DFT results

| Formula | Case | Functional | Remark | Energetically favored charge state across the whole bandgap of monolayer (ML) MoS$_{2}$ [e] |
|---|---|---|---|---|
| S-on-O substitution near the interface between an amorphous SiO$_{2}$ overlayer and a MoS$_{2}$ monolayer | 7.0 Å into the amorphous SiO2 from interface 2, at a site bonded to 2 Si | r²SCAN+rVV10 | one site in one model; shallow levels aren't counted | 0.00 |